Ru (0001), bare, reaction [CH3S]* + Hf(NMe2)4 → NMe2* + [CH3S]Hf(NMe2)3 (Hf(NMe2)4 = tetrakis(dimethylamido)hafnium) at a full inhibitor layer of methanethiol (bound by MeSH → CH3S* + ½ H2; 6.3 per nm²), less one molecule per cell,, 1.57 nm² cell by r2SCAN+rVV10 (remark: not checked against measurements) => reaction energy between isolated reactants and isolated products 1.55 eV